Relaxed structures from a DFT study of the reaction AlMe* → Al* + Me* (further dissociation; following AlMe3 → AlMe2* + Me* and then AlMe2* → AlMe* + Me*; the grafted Al is bonded to three Co of the surface) on bare Co(0001)

They can include metastable forms and reference structures, such as a clean host or a free molecule. Learned potentials proposed many of the starting structures, and made any amorphous part.

A slab (AlC3Co64H9, net moment 115 μB), relaxed in r2SCAN+rVV10 with the first 32 atoms held:
77
Lattice="9.8533 0 0 -4.9267 8.5332 0 0 0 22.5" pbc="T T F"
Co 0 1.422 6
Co 2.463 1.422 6
Co 4.927 1.422 6
Co 7.39 1.422 6
Co -1.232 3.556 6
Co 1.232 3.556 6
Co 3.695 3.556 6
Co 6.158 3.556 6
Co -2.463 5.689 6
Co 0 5.689 6
Co 2.463 5.689 6
Co 4.927 5.689 6
Co -3.695 7.822 6
Co -1.232 7.822 6
Co 1.232 7.822 6
Co 3.695 7.822 6
Co 1.232 0.711 8.001
Co 3.695 0.711 8.001
Co 6.158 0.711 8.001
Co 8.622 0.711 8.001
Co 0 2.844 8.001
Co 2.463 2.844 8.001
Co 4.927 2.844 8.001
Co 7.39 2.844 8.001
Co -1.232 4.978 8.001
Co 1.232 4.978 8.001
Co 3.695 4.978 8.001
Co 6.158 4.978 8.001
Co -2.463 7.111 8.001
Co 0 7.111 8.001
Co 2.463 7.111 8.001
Co 4.927 7.111 8.001
Co 6.167 3.574 10.035
Co -1.243 7.805 10.035
Co -0.013 1.425 10.072
Co 2.458 1.446 10.06
Co 4.931 1.419 10.057
Co 7.394 1.415 10.065
Co 3.671 3.549 10.06
Co -1.218 3.556 10.072
Co 1.237 3.553 10.095
Co -2.453 5.683 10.063
Co 0.007 5.677 10.073
Co 2.455 5.699 10.072
Co 4.932 5.69 10.067
Co -3.693 7.817 10.067
Co 1.24 7.823 10.065
Co 3.697 7.821 10.07
Co 1.256 0.701 11.943
Co 7.385 2.817 11.949
Co 3.715 4.962 11.943
Co 0.022 7.13 11.949
Co 3.673 0.648 11.953
Co 6.113 0.738 12.03
Co 8.62 0.723 12.038
Co 0.003 2.84 12.038
Co 4.971 2.895 11.954
Co -1.243 4.985 12.012
Co 1.237 4.978 12.038
Co 6.159 4.984 12.028
Co -2.468 7.108 12.028
Co 2.452 7.107 12.038
Co 4.906 7.123 12.015
Co 2.506 2.82 12.134
C 1.134 3.612 13.696
C -2.451 5.682 13.671
C 3.704 7.817 13.667
Al 4.521 1.655 13.869
H 8.63 0.303 14.098
H 0.222 3.114 14.085
H 1.109 4.651 14.085
H -1.558 5.166 14.075
H 6.531 5.161 14.11
H -2.437 6.696 14.11
H 2.822 7.306 14.099
H 4.591 7.306 14.089
H 1.981 3.123 14.207

A slab (AlC3Co64H9, net moment 115 μB), relaxed in r2SCAN+rVV10 with the first 32 atoms held:
77
Lattice="9.8533 0 0 -4.9267 8.5332 0 0 0 22.5" pbc="T T F"
Co 0 1.422 6
Co 2.463 1.422 6
Co 4.927 1.422 6
Co 7.39 1.422 6
Co -1.232 3.556 6
Co 1.232 3.556 6
Co 3.695 3.556 6
Co 6.158 3.556 6
Co -2.463 5.689 6
Co 0 5.689 6
Co 2.463 5.689 6
Co 4.927 5.689 6
Co -3.695 7.822 6
Co -1.232 7.822 6
Co 1.232 7.822 6
Co 3.695 7.822 6
Co 1.232 0.711 8.001
Co 3.695 0.711 8.001
Co 6.158 0.711 8.001
Co 8.622 0.711 8.001
Co 0 2.844 8.001
Co 2.463 2.844 8.001
Co 4.927 2.844 8.001
Co 7.39 2.844 8.001
Co -1.232 4.978 8.001
Co 1.232 4.978 8.001
Co 3.695 4.978 8.001
Co 6.158 4.978 8.001
Co -2.463 7.111 8.001
Co 0 7.111 8.001
Co 2.463 7.111 8.001
Co 4.927 7.111 8.001
Co 4.931 1.427 10.044
Co 3.673 3.558 10.041
Co -0.008 1.413 10.086
Co 2.461 1.425 10.072
Co 7.395 1.423 10.067
Co 1.229 3.547 10.068
Co -1.22 3.564 10.084
Co 6.165 3.565 10.068
Co -2.467 5.69 10.075
Co -0.02 5.682 10.052
Co 2.464 5.7 10.051
Co 4.943 5.693 10.07
Co -3.694 7.829 10.081
Co -1.249 7.823 10.053
Co 1.239 7.809 10.056
Co 3.701 7.82 10.068
Co 3.694 4.949 11.944
Co 1.225 5.01 11.944
Co 0.023 7.12 11.948
Co 1.264 0.738 12.011
Co 3.748 0.704 11.979
Co 6.136 0.686 11.982
Co 8.586 0.699 12.048
Co 0.006 2.833 12.038
Co 2.445 2.847 12.047
Co 7.411 2.822 11.998
Co 4.881 2.878 11.968
Co -1.23 4.971 12.042
Co -2.46 7.124 12.019
Co 2.466 7.093 12.046
Co 4.919 7.12 12.008
Co 6.156 4.966 12.068
C 1.225 2.123 13.671
C -2.416 5.774 13.681
C 3.755 7.758 13.685
Al 5.996 2.111 13.876
H 8.699 0.226 14.148
H 1.245 1.088 14.07
H 0.323 2.605 14.099
H 2.094 2.636 14.123
H -1.532 5.259 14.104
H -2.367 6.815 14.063
H 2.877 7.241 14.115
H 4.643 7.219 14.073
H 6.558 5.307 14.157

A slab (AlC3Co64H9, net moment 115.3 μB), relaxed in r2SCAN+rVV10 with the first 32 atoms held:
77
Lattice="9.8533 0 0 -4.9267 8.5332 0 0 0 22.5" pbc="T T F"
Co 0 1.422 6
Co 2.463 1.422 6
Co 4.927 1.422 6
Co 7.39 1.422 6
Co -1.232 3.556 6
Co 1.232 3.556 6
Co 3.695 3.556 6
Co 6.158 3.556 6
Co -2.463 5.689 6
Co 0 5.689 6
Co 2.463 5.689 6
Co 4.927 5.689 6
Co -3.695 7.822 6
Co -1.232 7.822 6
Co 1.232 7.822 6
Co 3.695 7.822 6
Co 1.232 0.711 8.001
Co 3.695 0.711 8.001
Co 6.158 0.711 8.001
Co 8.622 0.711 8.001
Co 0 2.844 8.001
Co 2.463 2.844 8.001
Co 4.927 2.844 8.001
Co 7.39 2.844 8.001
Co -1.232 4.978 8.001
Co 1.232 4.978 8.001
Co 3.695 4.978 8.001
Co 6.158 4.978 8.001
Co -2.463 7.111 8.001
Co 0 7.111 8.001
Co 2.463 7.111 8.001
Co 4.927 7.111 8.001
Co -0.008 1.407 10.071
Co 2.459 1.422 10.075
Co 4.916 1.423 10.065
Co 7.393 1.418 10.065
Co 1.241 3.548 10.056
Co -1.227 3.572 10.054
Co 3.675 3.555 10.056
Co 6.158 3.566 10.066
Co -2.466 5.692 10.074
Co -0.016 5.684 10.056
Co 2.464 5.705 10.056
Co 4.941 5.693 10.07
Co -3.696 7.824 10.074
Co -1.245 7.837 10.071
Co 1.239 7.808 10.054
Co 3.695 7.823 10.075
Co -0.024 2.86 11.946
Co 3.693 4.95 11.946
Co 0.024 7.122 11.947
Co 1.242 0.721 12.005
Co 6.129 0.681 11.973
Co 7.427 2.836 11.977
Co 4.918 2.882 11.979
Co -1.221 4.984 12.05
Co 1.231 4.978 11.951
Co -2.461 7.097 12.006
Co 4.914 7.116 12.004
Co 3.709 0.71 12.082
Co 8.615 0.724 12.081
Co 2.451 2.851 12.051
Co 6.15 4.969 12.08
Co 2.463 7.099 12.051
C 2.355 1.405 13.692
C -2.423 5.79 13.694
C 3.766 7.741 13.691
Al 6.164 2.119 13.859
H 1.438 0.92 14.081
H 2.358 2.427 14.115
H -1.54 5.275 14.118
H -2.384 6.827 14.084
H 2.88 7.231 14.115
H 4.646 7.191 14.079
H 8.723 0.206 14.163
H 3.205 0.88 14.163
H 6.55 5.317 14.163
